compound; symmetry; case; experiment; theory; remark; result
r-boron nitride; R3m; free-standing 2D crystal, N = 3 layers; -; r²SCAN; doubtful; E_vac − E_VBM 6.09 eV
Mg3ZnO4; P4/mmm; (110) surface, 8.5 Å thin film; -; HSE06; -; computed smallest valence-to-conduction band gap at the same k-point 4.290 eV
Hf5C3N2; R-3m; -; -; r²SCAN; -; density of states within about 0.4 eV of the Fermi energy 0.215 states/eV per atom
TaWC; P3m1; (11-20) surface, 4.6 Å thin film; -; PBEsol; -; density of states within about 0.2 eV of the Fermi energy 0.815 states/eV per atom
SrPbTi2O6; P4/mmm; -; -; PBE; -; cell volume per atom 12.3 Å3/atom
In2SbBi; P4mm; free-standing 2D crystal, N = 2 layers; -; PBE+D3(BJ); doubtful; density of states within about 0.2 eV of the Fermi energy 0.282 states/eV per atom
vacancy-ordered double perovskite rubidium hexaiodoplatinate; -; -; -; BLYP; -; bulk modulus B 13 GPa
CoNi2Si6; P-3m1; -; -; PBEsol; -; "unit-cell parameter a 3.766 Å; c 9.324 Å"
CsKPdBr4; Pmmm; -; -; r²SCAN; -; bulk modulus B 11 GPa
α-cristobalite silica; P41212; -; formation enthalpy -3.14 eV/atom (α-cristobalite, 298 K); LDA; -; formation enthalpy -3.03 eV per atom
SnSi3; Pmn21; (100) surface, 4.0 Å film, hydrogen-capped; -; PBEsol; -; E_vac − E_VBM 5.01 eV
ferroelectric lithium tantalate; R3c; Ta-site Hf (HfTa), dopant: Hf, 12.5%; -; PBEsol; -; "total magnetic moment per cell 0.988 Bohr magnetons; largest single-site spin moment (m_max) 0.059 Bohr magnetons"